Formula; System; Theory; Remark; Core-level Hf 4f7/2 binding energy (from the vacuum level of the adsorbate-free surface, calibrated to one measured line) [eV]
HfO₂(001) (monoclinic, fluorinated, bridging F: 7.6 nm⁻²); "surface Hf atom (bonded to 4 O and 2 F, and to O of the adsorbate; 0.9 Å below the adsorbate-free surface's top heavy atom) beside intact adsorbed MoO2Cl2, surface coverage 0.95 nm⁻²"; HSE06 ΔSCF on r2SCAN+rVV10 geometries; "its lab check passed, but had no case like this; one of several forms of this termination; the surface is metastable, as it has a lower form; partly dissociated, with a bond stretched by over 18%; its calibration, in a metal, may not carry over; less sure for a transition metal in a compound"; 22.69